| Formula | Symmetry | Theory | Remark | Shortest bond length from Ni to its first coordination sphere [Å] | Longest Ni bond length in the first coordination shell [Å] |
|---|---|---|---|---|---|
| nickel(II) tungstate | P2/c, no. 13 | hybrid DFT (HSE06) | not the ground state | 2.051 | 2.097 |